The reaction O-WF5* + Si2H6 → O-WHF4* + SiH2(SiH3)F (ligand swap with a co-reactant; following O-H* + WF6 → O-WF5* + HF; the grafted W is bonded to one O of the surface) on hydroxylated α-cristobalite SiO2(101) with 4.9 single silanols per nm² (A = 1.63 nm² per surface cell) was studied in RPBE//r²SCAN+rVV10 (remark: not checked against measurements), where its energy barrier measured from the adsorbed state equals 1.21 eV, its transition-state energy relative to the separated reactants equals 1.55 eV, its reverse barrier height with respect to the products in their adsorbed state equals 0.55 eV and its overall barrier height, largest energy difference between any state and a later, higher one, counting desorption equals 1.55 eV.
Within HSE06-D3(BJ)//r²SCAN+rVV10 with a ωB97M-V cluster correction, the reaction Ge2H6(g) → GeH3* + GeH3* (dissociative adsorption) at the two atoms of one dimer (bare Si and bare Si) on Si(001)-(2×1):Br surface, apart from the reacting sites (A = 2.36 nm² per surface cell) (remark: r2SCAN+rVV10 missed its lab check on barriers; a lower path may exist) is found to have an energy barrier measured from the adsorbed state of 0.58 eV, a transition-state energy relative to the separated reactants of -0.26 eV, an activation energy of the reverse reaction of 2.41 eV and an overall energy barrier (largest rise from any state to a later one) of 0.58 eV.